Simulation summary

Calculations on NaIn [Fd-3m] with r²SCAN yield a permittivity at 633 nm (ε1) of 15 and a permittivity at 633 nm (ε2) of 55.

With r²SCAN, we obtain for SnNbSe2 [R-3m] an energy of formation of -0.65 eV per atom.